tricarbonyl(1,3-cyclohexadiene)ruthenium adsorbed on amorphous SiO2 with 4.1 F per nm², not dissociated, surface concentration 0.69E14 cm-2 by rev-vdW-DF2//r2SCAN+rVV10 (remark: not checked against measurements; one small patch, and a learned potential made the glass; the surface is metastable, as it has a lower form) => adsorption energy (negative if bound) -0.65 eV